DFT results

crystal, space group, system, method, remark, result
Sc2MnRh3(100) surface, "Cmmm, No. 65", 8.7 Å thick film, GGA-PBEsol, -, electron work function 4.18 eV
Cs2NaMnH6(11-20) surface, "P-3m1, No. 164", 12.4 Å thick film, HSE06, -, height difference between the highest and lowest nuclei in the film 11.36 Å; separation of the closest pair of atoms 1.654 Å
B-tantalum(V) oxide, -, "Ir substitutional on Ta (Ir_Ta), sublattice concentration 1/8", vdW-DF2, -, net spin magnetization integrated over the cell 2 μ_B; highest spin magnetic moment among all atomic sites 0.945 μ_B
Ir2P3N, P21, -, LDA, -, orientationally averaged effective hole mass (harmonic average) 0.322 m_0; IrN2–IrP2 mixing energy (P21/c endmembers as reference) 183.3 meV atom⁻¹
CuGe3As4(010) surface, "Pmn21, No. 31", 13.3 Å thick film, HSE06, -, electron work function 4.97 eV
Sc4CoPd2Zn, "R-3m, No. 166", "neutral Sc monovacancy (V_Sc) (next to 1 Co, 4 Pd, 6 Sc and 3 Zn), periodic cell with 32 atoms", r²SCAN, -, mean radial displacement of the defect's first coordination shell (positive outward) -0.198 Å; maximum displacement of a host atom from its unrelaxed position 1.042 Å
Ir4Rh(10-11) surface, "R-3m, No. 166", 4.7 Å thick film, r2SCAN+SOC, -, electron work function 5.35 eV
Cs2PdH2, "Pnnm, No. 58", -, GGA-PBEsol, -, conduction-band effective mass 0.80 m_0
BaAs3(001) surface, "P21/c, No. 14", 8.5 Å thick film, SevenNet-0 (machine-learned potential), -, specific surface energy 0.33 J/m²
Ba2HgS3, "Pnma, No. 62", "P substitutional on S (P_S) (site 3 of 3), x_P = 8.33%", DD-r2SCANH, doubtful, calculated maximum bandgap in the neighbourhood of the Fermi energy 0.976 eV
RhZn2Ga, "P63/mmc, No. 194", -, HISS, -, N(E) within ~0.4 eV of E_F 0.371 states/eV per atom
CsSrBiBr6, "P312, No. 149", -, GGA-PBEsol, -, G_H 3.11 GPa; modulus of elasticity (Hill average) 8.39 GPa; elastic stiffness coefficient c11 18.44 GPa; elastic stiffness coefficient c12 12.09 GPa; elastic stiffness coefficient c13 7.14 GPa